Simulation summary

* Sr-doped polar orthorhombic ZrO₂ (Pca2₁) with Sr on 3.12% of cation sites and charge-compensating vacancies on 1.56% of O sites, (001) epitaxial film, biaxial strain of -2%, alloy modelled by one Zr₃₁SrO₆₃ SQS, spatially uniform switching by oxygen transit through the metal planes, via Pbcm: r²SCAN+rVV10 (remark: this method missed its lab check; real films switch at far lower fields) intrinsic coercive field from the path's steepest slope (forward) 15.4 MV/cm, intrinsic coercive field from the path's steepest slope (backward) 17.3 MV/cm